When the reaction Be (adatom) + Ga (top layer) → Be (top layer) + Ga (adatom) (incorporation of an adatom) on clean GaAs(110) surface (surface cell area 1.35 nm²) is calculated with ωB97M-V//r2SCAN+rVV10 (remark: not checked against measurements), the ΔE_inc (negative if favourable) is -1.09 eV. We ran r2SCAN+rVV10 on the reaction Pb (adatom) + Si (top layer) → Pb (top layer) + Si (adatom) (incorporation of an adatom) on clean Si(001)-(2×1) under +3.0% biaxial strain (surface cell area 2.51 nm²) (remark: not checked against measurements) and found that its ΔE_inc (negative if favourable) is 0.20 eV.